Simulation summary

Compound & Case & experimental value & Method & Remark & Result \\
\hline
HfCl4 adsorbed on bare amorphous HfO2 & coverage 0.84 per nm², intact & - & r2SCAN+rVV10 & partly dissociated, with a bond stretched by over 18%; one small patch, and a learned potential made the glass; at best metastable, as a reacted form is lower in r2SCAN+rVV10 & deformation energy of the surface 2.04 eV; deformation energy of the adsorbate 2.92 eV; adsorbate-surface interaction energy E$_{int}$ at the adsorbed geometry -8.67 eV; ΔE$_{c}$,nl on adsorption (nonlocal dispersion term) -0.62 eV; change in zero-point vibrational energy on adsorption 0.02 eV; highest harmonic ν̃ of the adsorbate 368 cm⁻¹ \\
isolated Cl adatom on W(110) & - & - & GGA-PBEsol & the same calculation in r2SCAN+rVV10 missed its lab check on barriers & minimum activation energy for surface diffusion by hopping 0.218 eV \\
decomposition of surface-bound Co(CO) to Co* and CO* on Al/Co-terminated CoAl (110) & - & - & optB88-vdW//rev-vdW-DF2 & the same calculation in rev-vdW-DF2 missed its lab check; the program warned about an electronic state & barrier height from the adsorbed reactant to the transition state 0.06 eV \\
aqueous-phase oxidation of SiH(GeH$_{3}$)(OH)-GeH$_{3}$ (a cluster representing SiGe) at the Si-Ge bond by the HO$_{2}$⁻ ion & extra explicit H2O: 3, etchant: 1 mol/L, reaction type: multistep oxidation & - & r2SCAN-D4/SMD//B3LYP-D4 & this method missed its lab check & G(reactant complex) − G(separated reactants) at 25 °C -18.9 kJ mol⁻¹; ΔG‡(TS1) vs. separated reactants (Si–O formation, 25 °C) 18.7 kJ mol⁻¹; Gibbs free energy of the intermediate (adduct) relative to the separated reactants at 25 °C -8.8 kJ mol⁻¹; Gibbs free energy change from the free reactants to the second transition state (Ge–O bond forms as the Si–Ge and O–O bonds break and hydrogen is transferred) at 25 °C -19.1 kJ mol⁻¹; G$_{rel}$ of the product complex (25 °C, reference: infinitely separated reactants) -454.1 kJ mol⁻¹ \\
clean Mo(110) & C atom (in C4F4; bonded to F and 2 C, and to Mo of the surface) of reacted hexafluorobutadiene (split into C4F4 (on Mo) and 2 × F (on Mo)), surface concentration Γ = 0.89 nm⁻² & - & RPBE ΔSCF on r2SCAN+rVV10 geometries & not checked against measurements; other products may be lower & core-level C 1s binding-energy shift (relative to C bonded to 2 C and F in gaseous C4F6, after adding the adsorbate-free surface's work function) -3.26 eV \\
aqueous conversion of [Cu(NH2OH)2(H2O)4]²⁺ (octahedral, doublet, ligand bound by 1 O on N and 1 amine N, protonated at O on N and amine N) to [Cu(NH2OH)2(H2O)3]²⁺ (square pyramidal, doublet, ligand bound by 2 amine N, protonated at O on N ×2) & balanced by liquid water; ligand, in any protonation state: hydroxylamine & - & ωB97M-V/SMD//B3LYP-D4 with no outer waters & not checked against measurements & standard Gibbs energy difference (products − reactants) at 25 °C 4.8 kJ mol⁻¹ \\
zinc-blende SiC & As substitutional on C & - & r2SCAN meta-GGA & - & minimum As–Si interatomic distance in charge state +1 2.18 angstrom; off-center distance of the As dopant, charge state +1 0.00 angstrom \\
free-standing (100) film of 6 cation layers cut from body-centred tetragonal (P42/mnm) ZnO & orientation given in the axes of a 5.5 × 5.5 × 3.3 Å cell, both faces clean & - & r2SCAN+rVV10 & not checked against measurements & surface energy per unit area (mean of both faces) 0.92 J/m^2; relative energy (bulk P63mc wurtzite taken as zero) 248.2 meV per cation; energy of the crystal that it was cut from relative to the bulk wurtzite (P63mc) phase 76.7 meV per cation; size of the vacuum-level shift from one face to the other 0.01 eV \\
a-Al$_{2}$O$_{3}$/a-SiO$_{2}$ stack & at interface 1 & - & r2SCAN meta-GGA & one small model of the interface; the same calculation in HSE06 missed its lab check & valence band offset, VBM of amorphous Al$_{2}$O$_{3}$ minus VBM of amorphous SiO$_{2}$ 0.52 eV; conduction-band discontinuity ΔE$_{c}$, amorphous SiO$_{2}$ minus amorphous Al$_{2}$O$_{3}$ 1.47 eV \\
F at the Ir(111)/3C-SiC(111) coincidence interface with Si-terminated SiC & substituting at the most open Ir lattice site, areal density one solute per 0.77 nm², 4:3 cell matching, rotation angle 30°, SiC in-plane strains of 1.9% and 1.9% & - & r2SCAN meta-GGA & not checked against measurements; an idealized interface, with no sites tried inside the SiC; the solute relaxes over 1 Å off that site & segregation energy relative to a substitutional site in bulk Ir (negative = favorable segregation) -1.74 eV \\
gas-phase reaction Al(CH3)3 + SiH3NHSiH3 → Al(N(SiH3)2)(CH3)2 + CH4 & second reactant: a molecular model of an imide bridge; surface modeled: silicon nitride & - & r2SCAN-D4//ωB97X-D3(BJ) & not checked against measurements & enthalpy change from reactants to products at 298 K -119.4 kJ mol⁻¹ \\
C11b MoSi$_{2}$ & - & formation enthalpy = -31.48 kcal/mol (298 K) & rev-vdW-DF2 in VASP & - & formation energy from the elements -0.47 eV/atom \\
gas-phase EI fragmentation SbO$_{2}$Br + e⁻ → [SbOBr]⁺ + O + 2e⁻ & - & - & B2GP-PLYP-D3(BJ)//ωB97X-D3(BJ) & not checked against measurements & thermochemical threshold at 0 K 12.15 eV \\
Sb adatom on freestanding monolayer 1T-PtSe$_{2}$ & - & - & HSE06 hybrid DFT & such sites, shapes and spins missed their lab check & height of antimony above the surface atomic plane of the 2D layer (charge state 0) 1.29 angstrom; Bader charge of the Sb atom in charge state 0 0.66 e; total spin magnetization for charge state -1 0.0 μB; d$_{NN}$(Sb–Se), q = -1 2.47 angstrom; Bader charge of the Sb atom in charge state -1 0.80 e \\
aqueous Sn-O scission with HF as the etching species (Sn(OH)$_{3}$-OSn(OH)$_{3}$ cluster for SnO$_{2}$) & 1 further explicit water, etchant at 1 mol/L, a path on which the metal first binds the new group & - & LC-ωPBE-D3(BJ)/SMD//B3LYP-D4 & this method missed its lab check; includes the metal's uptake of water; the metal may hold too few waters; forms with a further bridge, which can be much lower, were left out & G(reactant complex) − G(separated reactants) at 25 °C -3.7 kJ mol⁻¹; ΔG$_{TS1}$ referenced to the separate reactants (Sn–F bond making and H transfer, T = 25 °C) 2.8 kJ mol⁻¹; ΔG of the intermediate vs. separated reactants (bond intact, new ligand other than H2O on the metal, 25 °C) -57.7 kJ mol⁻¹; Gibbs energy at 25 °C of the second transition state, where the tin–oxygen bond breaks, referenced to infinitely separated reactants -3.3 kJ mol⁻¹; G$_{rel}$ of the product complex (25 °C, reference: infinitely separated reactants) -4.7 kJ mol⁻¹ \\
decomposition of surface-bound CH$_{3}$C(O)CC(CH)O to surface-bound CH$_{2}$C(O)CC(CH)O and hydrogen adatom on Ir(211) & - & - & r2SCAN+rVV10//rev-vdW-DF2 & the same calculation in rev-vdW-DF2 missed its lab check & barrier height from the adsorbed reactant to the transition state 0.65 eV \\